According to PBEsol, Ba$_{2}$SrTi$_{2}$O$_{7}$ (space group Cmmm) has a formation energy referenced to the I4/mmm phases of Sr$_{3}$Ti$_{2}$O$_{7}$ and Ba$_{3}$Ti$_{2}$O$_{7}$ of 7.619 meV per atom.